DFT results

DFT (r2SCAN) run on non-crystalline Ga₀.₀₈Ge₀.₂₆Te₀.₆₆ (remark: a learned potential made the glass) finished: εs = 23.3
r²SCAN+rVV10 run on non-crystalline Ta₀.₆Ba₀.₂La₀.₁Si₀.₁O₂.₀₅ (remark: a learned potential made the glass) finished: density ρ = 6.821 g cm⁻³, Young's modulus (Y) = 74.9 GPa, average coordination number of the cations = 6.30, mean bond distance = 2.250 Å, formation energy E_f = -3.20 eV atom⁻¹
r²SCAN+rVV10 run on amorphous Sb40S36Te24 (remark: a learned potential made the glass) finished: density ρ = 4.884 g cm⁻³, Young's modulus (Y) = 19.1 GPa, mean coordination = 2.53, mean bond distance = 2.659 Å, formation energy E_f = -0.128 eV atom⁻¹
r²SCAN+rVV10 run on non-crystalline HfZrOxNy (Hf:Zr = 86:14, O:N = 78:22) (remark: a learned potential made the glass) finished: density ρ = 9.252 g cm⁻³, Young's modulus (Y) = 165 GPa, average coordination number of the cations = 6.22, mean bond distance = 2.126 Å, formation energy E_f = -3.25 eV atom⁻¹
r²SCAN with HSE06's shift run on non-crystalline SiOxNy (O:N = 52:48) (remark: a learned potential made the glass) finished: calculated Eg (Tauc) = 5.11 eV, refractive index at a wavelength of 633 nm = 1.772
DFT (r2SCAN) run on non-crystalline HfOxNy (O:N = 51:49) (remark: a learned potential made the glass) finished: εs = 28.5
r²SCAN with HSE06's shift run on amorphous Sn49Zn44In7 oxide (remark: a learned potential made the glass) finished: refractive index at a wavelength of 633 nm = 2.087
DFT (r2SCAN) run on non-crystalline Ge₀.₁₂Te₀.₈₈O₂ (remark: a learned potential made the glass) finished: εs = 21.2